[HSE06-D3//r2SCAN+rVV10] SiH2Cl2 bound to hydroxylated α-Al2O3(0001), areal density of bridging OH 15.3/nm², coverage 0.73 per nm², intact (remark: not checked against measurements; a bond of the surface opens): E_slab+ads − E_slab − E_ads,free = -0.73 eV
[PBEsol on r2SCAN+rVV10 geometries] unsupported (111) nanosheet comprising 5 cationic layers of orthorhombic Pbcn-ZrO2, indexed on a 5.0 × 5.6 × 5.2 Å cell, with 4 H2O taken up on each face per 48 Å² cell (remark: not checked against measurements): parent-crystal ΔE vs. bulk monoclinic (P21/c) = 159.5 meV per cation
[RPBE + harmonic transition-state theory on rescaled rev-vdW-DF2 geometries and vibrations] inward migration of H at the CoSi2(111) surface with Si termination, the most weakly bound atom of an adsorbed layer of 10.1 H atoms/nm² (5 per cell), with the others left on the surface, from its most stable site up to 2.58 Å deep to that 2.58 to 5.16 Å deep, no tunneling (remark: not checked against measurements; the thin clean slab is slightly more stable with its upper planes slid): log₁₀ k (T = 200 °C, k in s⁻¹) = 10.9, log₁₀ k (T = 300 °C, k in s⁻¹) = 11.3, log₁₀ k (T = 400 °C, k in s⁻¹) = 11.5
[HSE06 on r2SCAN geometries] amorphous InGaZnO4 of low density (4.75 g/cm³), Zn atom (bonded to 4 O; 2.13 Å from the defect) at an O vacancy holding one H (charge -1; as H on metal; the missing O was bonded to 1 Ga and 3 Zn; nearest metals Ga at 1.7 Å, Zn at 1.8 Å, Zn at 2.1 Å, Ga at 3.7 Å and In at 3.7 Å) (remark: such values missed their lab check; a learned potential made the glass; it may ionize in a larger cell; metals trap two of the electrons, and in HSE06 such forms are almost never as stable as charge +1): electric quadrupole interaction constant C_Q(⁶⁷Zn) = 23.5 MHz
[r2SCAN-D4//ωB97X-D3(BJ)] product complex of the gas-phase ligand exchange ScCp3 + Al(CH3)3 → Sc(CH3)Cp2 + Al(CH3)2Cp, singlet (remark: not checked against measurements): enthalpy relative to the separated reactants at 298 K = -69.4 kJ/mol
[PBE0-D3(BJ)//ωB97X-D3(BJ)] MoCl4(SH) + Cl⁻ channel of DEA to gaseous MoCl5(SH) (remark: not checked against measurements): thermochemical reaction threshold ΔE(0 K) = -2.45 eV
[r2SCAN on PBEsol geometries] ZrSi2 (Cmcm), randomly placed Si vacancies, 11.8 per 100 lattice sites, or 18% of the Si sites: density of states at the Fermi level = 0.40 states/(eV atom)
[r2SCAN + a Boltzmann-Landauer line model] polycrystalline MnP-type NiSi interconnect line with no liner, trench twice as deep as wide, 295 K, diffuse walls, grains as long as the conductor is wide (remark: not checked against measurements; some of the line model's inputs missed their lab checks; the grain boundaries' resistance may not be converged; the grain boundaries' resistance may depend on the cell): unit-length resistance of the line at a trench width of 8 nm = 3720 Ω/μm, unit-length resistance of the line at a trench width of 10 nm = 1990 Ω/μm, unit-length resistance of the line at a trench width of 15 nm = 655 Ω/μm, unit-length resistance of the line at a trench width of 20 nm = 304 Ω/μm, unit-length resistance of the line at a trench width of 50 nm = 30.2 Ω/μm
[PBEsol on r2SCAN geometries] Ir on W's site in amorphous W2C, mean over sites (remark: not checked against measurements; a learned potential made the glass; sites were chosen for an easy hop of the host's atom): E_bind to an adjacent W vacancy (> 0 for attraction) = -0.23 eV, Em into a neighbouring V_W = 0.49 eV, relative activation energy for vacancy hopping vs W (barrier difference less binding) = -0.06 eV
[binary-encounter-Bethe (BEB) theory on Hartree-Fock orbitals with an ωB97M-V threshold] gaseous SrMe, name: methylstrontium (remark: not checked against measurements): electron-impact TICS at 8 eV = 2.44 Å², electron-impact TICS at 10 eV = 3.92 Å², electron-impact TICS at 12 eV = 5.03 Å², electron-impact TICS at 15 eV = 6.52 Å², electron-impact TICS at 20 eV = 8.18 Å², electron-impact TICS at 30 eV = 9.56 Å²
[harmonic transition-state theory on rev-vdW-DF2] Rh(CH2CHCH2)(CO)2* + O* → Rh(CO)2* + CH2CH(CH2)O* on Rh(211) (remark: this method missed its lab check on barriers; a lower path, on which other bonds change too, may exist): log10(kf/s⁻¹) at 200 °C, per site at unit coverages = -12.8, log10(kf/s⁻¹) at 300 °C, per site at unit coverages = -8.4, log10(kf/s⁻¹) at 400 °C, per site at unit coverages = -5.3, log10 of the reverse rate constant in s⁻¹ at 300 °C, per site at unit coverages = 1.6
[DFT (PBEsol)] calcium-doped HfO2, antipolar orthorhombic phase (Pbca), 3.12% of cation sites doped, 1.56% of oxygen sites vacant as compensation, clamped to the polar phase's (001) plane at +2% biaxial strain, in its own lowest orientation, one quasi-random Hf31CaO63 cell (remark: not checked against measurements): total energy relative to the ferroelectric orthorhombic (Pca2_1) film = -26.7 meV per formula unit
[r2SCAN meta-GGA] N-doped amorphous In-Zn-O (one N_O, In:Zn = 1:2), at an O site originally bonded to Zn at 1.95 Å, Zn at 1.98 Å, In at 2.17 Å, In at 2.28 Å (remark: a learned potential made the glass; not checked against measurements, and a related check on crystals missed; one site in one model; in a larger cell the conduction band may take its electrons): (+1/-1) defect level above the top of the valence band = 0.72 eV
[rev-vdW-DF2//r2SCAN+rVV10] clean TiN (100) facet, reaction Mo(C6H6)2 → C12H11Mo* + H* (by C-H scission, on the surface's metal atoms) at a full inhibitor layer of acetic acid (bound by AcOH → C2H3O2* + ½ H2; 5.6 per nm²), 1.78 nm² cell (remark: not checked against measurements; from a constrained structure, not a true saddle): activation barrier from the adsorbed state = 4.75 eV
[PBE0-D3(BJ)//ωB97X-D3(BJ)] the gas-phase dissociative electron attachment e⁻ + TaCl4(OSiH3) → TaCl4⁻ + SiH3O (remark: not checked against measurements; a ground state's spin is unsure): thermochemical reaction threshold ΔE(0 K) = 2.81 eV
[ωB97M-V//r2SCAN+rVV10] H-covered 4H-SiC(11-20), reaction NH2(g) + H* → NH3(g) (abstraction by a radical) at a surface Si atom, 1.07 nm² cell (remark: r2SCAN+rVV10 missed its lab check on barriers; no saddle was found): energetic span of the reaction path, desorption included (largest rise from any state to a later one) = 0.22 eV